DFT results

Compound  Space group  System  Theory  Remark  ΔH<sub>f</sub> (E<sub>F</sub> = E<sub>VBM</sub> + E<sub>g</sub>/2) [eV]
Sr<sub>3</sub>AlP<sub>3</sub>  Cmce  carbon substituting for phosphorus (C<sub>P</sub>), Wyckoff site 8f, x = 0, y = 0.21, z = 0.4, optimal growth conditions for forming this defect  r²SCAN+rVV10 with HSE06 band edges  -  1.60
stannite Cu<sub>2</sub>ZnGeSe<sub>4</sub>  I-42m  vacant copper site (Vac<sub>Cu</sub>), in the growth environment that most promotes this defect  r²SCAN with HSE06 band edges  -  0.24
Y2(CN2)3  C2/m  Y vacancy, in equilibrium with the phases into which the crystal would decompose  r²SCAN with HSE06 band edges  further charges may be stable  5.88
CaCuN  P42/mmc  Ho on Ca's site, in the growth that favours it most  r²SCAN with HSE06 band edges  further charges may be stable  0.50
hexagonal InN  -  tin substituting for indium (Sn<sub>In</sub>), chemical potentials set by the host's decomposition products  r²SCAN with HSE06 band edges  further charges may be stable; Its formation energy is below zero at every Fermi level, so either the crystal takes up this defect in bulk, or a competing phase that would limit it isn't listed  -1.07
kesterite ZnAg₂GeS₄  No. 82  germanium-site vacancy, in the growth that favours it most  r²SCAN with HSE06 band edges  further charges may be stable  2.46
Ca3BN3  P4/mmm  Be on B's site, in the growth that favours it most  r²SCAN with HSE06 band edges  -  -0.12
La2SiO5  C2/c  O vacancy, site 4e at 0 0.25 0.25, in the growth that favours it most  r²SCAN with HSE06 band edges  further charges may be stable  -0.54
LiTbSe2  R-3m  Mg on Li's site, in the growth that favours it most  r²SCAN with HSE06 band edges  further charges may be stable  -0.88
PbB<sub>4</sub>O<sub>7</sub>  Pmn2<sub>1</sub>  vacant boron site (Vac<sub>B</sub>), 4b lattice site, (x, y, z) = (0.25, 0.82, 0.97), growth limit where this defect forms most easily  r²SCAN with HSE06 band edges  further charges may be stable  0.53
Cs<sub>3</sub>AsS<sub>4</sub>  Pnma  native sulfur interstitial (S<sub>i</sub>), in the growth environment that most promotes this defect  r²SCAN+rVV10 with HSE06 band edges  -  0.25
ZnAlSbTe  R3m  Te on Sb's site, in the growth that favours it most  r²SCAN+rVV10 with HSE06 band edges  -  0.53
Ga<sub>2</sub>SiS  I-42d  vacant silicon site (Vac<sub>Si</sub>), in the growth environment that most promotes this defect  r²SCAN with HSE06 band edges  further charges may be stable  1.68
huntite-type NdGa<sub>3</sub>(BO<sub>3</sub>)<sub>4</sub>  -  vacant neodymium site (Vac<sub>Nd</sub>), in the growth environment that most promotes this defect  r²SCAN with HSE06 band edges  further charges may be stable  0.76
CaPdP2O7  Imma  interstitial O, in the growth that favours it most  r²SCAN with HSE06 band edges  further charges may be stable  2.93
SrCu<sub>2</sub>O<sub>2</sub>  I4<sub>1</sub>/amd  hydrogen interstitial (H<sub>i</sub>), in the growth environment that most promotes this defect  r²SCAN with HSE06 band edges  -  2.05